Formula, System, Method, Remark, 0 K thermochemical limit for the reaction [eV]
"dissociative attachment of a free electron to TiH4 (gas phase, products TiH3⁻ and H)", -, B2GP-PLYP-D3(BJ)//ωB97X-D3(BJ), not checked against measurements, 1.18
the gas-phase ion-pair formation e⁻ + SnMeI3 → SnI3⁻ + CH3⁺ + e⁻, -, B2GP-PLYP-D3(BJ)//ωB97X-D3(BJ), not checked against measurements, 8.44
F⁻ + SiF(OH)2⁺ ion-pair channel of gas-phase SiF2(OH)2 under electron impact, -, r2SCAN-D4//ωB97X-D3(BJ), not checked against measurements, 11.14
gas-phase dissociative ionization e⁻ + HNMe2 → NMe2⁺ + H + 2 e⁻, parent molecule: dimethylamine, CCSD(T)//ωB97X-D3(BJ), "a ground state's spin is unsure; the ion is taken intact, though it has a lower isomer", 12.90
gas-phase dissociative electron attachment e⁻ + P(OMe)3 → P(OMe)2 + OCH3⁻, -, ωB97M-V//ωB97X-D3(BJ), not checked against measurements, 2.48
dissociative electron attachment to gas-phase Cr(PF3)3 producing Cr(PF3)2⁻ and PF3, -, PBE0-D3(BJ)//ωB97X-D3(BJ), not checked against measurements; a ground state's spin is unsure, -0.33
gas-phase EI fragmentation GeFCl3 + e⁻ → [GeFCl2]⁺ + Cl + 2e⁻, -, r2SCAN-D4//ωB97X-D3(BJ), not checked against measurements, 12.77
ion-pair process e⁻ + MnH(CO)4 → [MnH(CO)3]⁻ + [CO]⁺ + e⁻ (gas phase), -, PBE0-D3(BJ)//ωB97X-D3(BJ), not checked against measurements; the double hybrid and the other functionals disagree, 13.75
gas-phase ion-pair formation e⁻ + Pd(allyl)H → PdH⁻ + allyl⁺ + e⁻, -, B2GP-PLYP-D3(BJ)//ωB97X-D3(BJ), not checked against measurements, 9.03
the gas-phase ion-pair formation e⁻ + SiMe2(OtBu) → SiMe2⁻ + OtBu⁺ (rearranged) + e⁻, -, PBE0-D3(BJ)//ωB97X-D3(BJ), not checked against measurements, 9.18
gas-phase dissociative electron attachment e⁻ + i-C3F7 → CF3CF⁻ + CF3, parent molecule: heptafluoroisopropyl radical, PBE0-D3(BJ)//ωB97X-D3(BJ), not checked against measurements, 1.95
gas-phase reaction e + TiOF → TiO + F⁺ + 2e, -, CCSD(T)//ωB97X-D3(BJ), not checked against measurements; some of this molecule's thresholds have a large triples correction, 23.23
gas-phase dissociative electron attachment e⁻ + MoCpMe → MoCp + CH3⁻, -, PBE0-D3(BJ)//ωB97X-D3(BJ), not checked against measurements, 3.06
"electron-induced cleavage of a free IrI(CO) molecule into neutral IrI, the CO⁺ fragment ion and 2 outgoing electrons", -, CCSD(T)//ωB97X-D3(BJ), not checked against measurements; a ground state's spin is unsure, 16.32
gas-phase DEA with rearrangement of the fragment anion (e⁻ + Co(O2CH)2 → Co(O2CH)⁻ + O2CH), -, PBE0-D3(BJ)//ωB97X-D3(BJ), not checked against measurements, 3.42
the gas-phase dissociative electron attachment e⁻ + ScCl2(OiPr) → ScCl(OiPr)⁻ + Cl, -, B2GP-PLYP-D3(BJ)//ωB97X-D3(BJ), not checked against measurements, 4.31
gas-phase dissociative ionization e⁻ + MnCp → Mn⁺ + Cp + 2 e⁻, -, ωB97M-V//ωB97X-D3(BJ), not checked against measurements, 9.75
"process e⁻ + Sn(SiCl3)Cl3 → SnCl3 + SiCl3⁻ (dissociative attachment, gas phase)", -, B2GP-PLYP-D3(BJ)//ωB97X-D3(BJ), not checked against measurements, -0.19
gas-phase dissociative ionization e⁻ + SnMe(CF3) → SnMe⁺ + CF3 + 2 e⁻, -, r2SCAN-D4//ωB97X-D3(BJ), not checked against measurements, 9.15
gas-phase dissociative ionization e⁻ + HfCl2(NEtMe) → HfCl(NEtMe)⁺ (rearranged) + Cl + 2 e⁻, -, ωB97M-V//ωB97X-D3(BJ), not checked against measurements, 11.38
gas-phase dissociative electron attachment e⁻ + Sn(dmamp) → Sn⁻ + dmamp, dmamp: 1-dimethylamino-2-methyl-2-propoxo, PBE0-D3(BJ)//ωB97X-D3(BJ), not checked against measurements, 2.33
"process e⁻ + MoO(OH) → MoO + OH⁻ (dissociative attachment, gas phase)", -, CCSD(T)//ωB97X-D3(BJ), not checked against measurements; some of this molecule's thresholds have a large triples correction, 3.25
the gas-phase dissociative ionization e⁻ + BMe2(OSiH3) → BMe(OSiH3)⁺ + CH3 + 2 e⁻, -, r2SCAN-D4//ωB97X-D3(BJ), not checked against measurements, 9.73
the gas-phase ion-pair formation e⁻ + BMe(OEt) → B(OEt)⁺ + CH3⁻ + e⁻, -, CCSD(T)//ωB97X-D3(BJ), not checked against measurements, 11.06